Crystal; Space group; System; Method; Result; experimental value
Ga7TcSi7O24(PO4); P1, No. 1; -; r²SCAN; "density 4.25 g/cm³; energy above competing phases 108 meV/atom; cohesive energy 5.64 eV/atom"; -
lithium nickel oxide (LiNiO2); C2/m, No. 12; -; r2SCAN+U; "density 4.84 g/cm³; energy above competing phases 6 meV/atom"; LiNiO2 (layered, R-3m): density = 4.8 g/cm³ (theoretical (crystallographic) density)
Ca2HfSiO6; P21/c, No. 14; (010) surface plane; r²SCAN; surface energy 1.47 J/m²; -
BeZnSi2P4; I-4, No. 82; -; HSE06; calculated least direct gap 1.95 eV; -
SrTaO3; I4/mcm, No. 140; point defect V_O^{0}, oxygen chemical potential at its upper limit; r²SCAN; formation energy 5.86 eV; -
NaTi2N3; Cmc21, No. 36; -; r²SCAN; calculated band gap 2.04 eV; -
NaZn3GaS5; P212121; -; r2SCAN+rVV10; formation energy -0.99 eV per atom; -
Cs2Sc3MgIr8Al2Ge2; I4/mmm, No. 139; -; r2SCAN+rVV10; "density 10.48 g/cm³; cohesive energy 5.80 eV/atom; states at Fermi level 0.349 per eV per atom"; -
inverse spinel nickel gallate; P4122, No. 91; -; r²SCAN; "density 6.16 g/cm³; energy above competing phases -42 meV/atom; cohesive energy 4.93 eV/atom"; -
TaNiSb2; Pnma, No. 62; -; r²SCAN; net magnetic moment 0.00 μB per atom; -
CuNbO3; C2/c, No. 15; -; r²SCAN; bulk modulus 72 GPa; -
RbCu2VSe2S2; Ama2; (010) surface; r²SCAN; surface energy 0.15 J/m²; -